## an O vacancy with added H near the interface of amorphous ZrO2 on amorphous Al2O3, 5.2 Å into the amorphous Al2O3 from interface 1
TASK results
remark: one site in one model; one charge is only metastable; the passivant doesn't stay bonded at the defect; a nearby site is lower; a lower state of another sort isn't counted; includes a wider rearrangement of the stack; its depth differs with its charge; the same calculation in HSE06 missed its lab check
defect level (+3/+2) above EV of a-ZrO2: 4.72 eV

## interstitial oxygen near the interface between amorphous ZrO2 and the underlying amorphous SiO2, 0.8 Å deep in the amorphous ZrO2 measured from interface #1, number of bonds: 2 to O for charge +2 e, 3 to Zr for charge -2 e
DFT-HSE06 results
remark: one site in one model; a metastable level; not converged with the cell's size; its depth differs with its charge; this method missed its lab check
defect level (+2/+1) above EV of a-ZrO2: 1.58 eV
EC − Et (+2/+1, a-ZrO2): 3.48 eV
defect level (+2/+1) above EV of a-SiO2: 2.28 eV
EC − Et (+2/+1, a-SiO2): 5.19 eV